DFT results

Compound; Space group; System; Method; Remark; Average electron effective mass [m₀]
ordered Mg0.5Zn0.5O; Cm; (010) plane strained biaxially by +1%, remaining dimensions unchanged; GGA-PBEsol; -; 0.25
h-boron nitride; P63/mmc; -; rev-vdW-DF2; -; 0.52
GeSn2S3Se3; -; sheet; r²SCAN; -; 0.33
NbTaS5; Pmm2; -; GGA-PBE; -; 1.01
CdPbSSe; R3m; at 1 GPa; GGA-PBEsol; -; 0.21
VZrCl6; Fm-3m; -; GGA-PBEsol; "not the ground state; doubtful"; 0.67
ZrGeSi2N4O2; P1; -; GGA-PBE; doubtful; 0.99
BaSrZrTiO6; Pmmm; -2.4% uniaxial strain along [010]; GGA-PBE; -; 0.60